[DFT-LDA] AlIn₂Sb₃ (P3m1, No. 156), neutral Al vacancy (VAl), 24-atom supercell: mean outward shift of the defect site's first shell of neighbours = -0.341 Å, largest shift of a host atom = 0.812 Å
[DFT (PBE)] (11-20) Bi₂GaIn surface (R-3m, No. 166), 4.3 Å slab: mean distance to the nearest neighbour = 2.857 Å, distance between the film's outermost nuclei = 2.869 Å, shortest distance between two atoms = 2.823 Å
[DFT-LDA] VTiTa₂O₈ (Cm, No. 8): density = 6.608 g/cm³, mean distance to the nearest neighbour = 1.882 Å, lattice constant a = 12.28 Å, lattice constant b = 3.873 Å, lattice constant c = 6.518 Å, β of the conventional cell = 107.3 °
[rev-vdW-DF2] Zn₃Cd₂S₅ (R3m, No. 160): calculated smallest direct gap = 1.150 eV